Simulation summary

Within DD-PBE0, a substitutional nitrogen impurity (N_O) in low-density (5.24 g cm⁻³) amorphous InGaZnO₄ (at an O position whose bonds measured 1.86 and 1.88 Å to Ga and 2.04 Å to Zn before the defect was introduced) (remark: a learned potential made the glass; not checked against measurements, and a related check on crystals missed; one site in one model) is found to have a trap depth Ec − Et (1+/1-) of 1.54 eV and a trap level Et − Ev (1+/1-) of 2.37 eV.